Calculated properties

formula, space group, case, theory, density of states within about 0.4 eV of the Fermi level [states/eV per atom]
VTaC2, R-3m, -, r2SCAN, 0.412
SnSi3, "R-3m, No. 166", "In_Sn center, 1 in every 8 substituted", PBEsol, 0.103
HfTiVN3, "P3m1, No. 156", "O_N center (next to 3 Hf and 3 Ti), 8.33% O doping", r2SCAN, 0.488
Sn3Ge5, "Pmc21, No. 26", "As_Ge center (site 4 of 5), 5% As doping", PBE, 0.141
marcasite FeTe2, Pnnm, -, PBE, 0.310
Zr3O, R-3c, "P substituting for O, 1 in 8", PBE, 0.674
HfMoCN, "P3m1, No. 156", "Zr_Hf center, 1 in every 9 substituted", r2SCAN+SOC, 0.370
AlB2-type VB2, "P6/mmm, No. 191", "C_B center, 1 in every 16 substituted", PBEsol, 0.440
Li2AuCd, Fm-3m, -, LAK, 0.306
Ru3Pt, "Pmm2, No. 25", "Zn_Pt center, 12.5% Zn doping", r2SCAN, 1.019
ZrTaB2, "R-3m, No. 166", "neutral V_Ta center, 28 atoms per supercell", PBE, 0.400
HfNbB4, Immm, -, LDA, 0.240